Simulation summary

Q: What does r2SCAN, quasi-harmonic to first order give for CaAl2Sb2O7 (R32)?
A: The mean linear thermal expansion at 300 K by r2SCAN is 6.3 10⁻⁶/K, the mean linear thermal expansion from 300 to 1000 K by r2SCAN is 7.7 10⁻⁶/K and the mean Grüneisen parameter at 300 K by r2SCAN is 0.62.

Task: estimate the DFT-r2SCAN result for Li₂O₄U (C2/m, #12).
Answer: density 5.96 g/cm³, energy above competing phases 21 meV/atom and cohesive energy 5.75 eV/atom